Ba3 Pt1 S2 Se4 Zr1 [Cc] | r²SCAN | D_calc 5.64 g cm⁻³ | energy relative to competing phases 63 meV/atom | cohesive energy per atom 4.89 eV/atom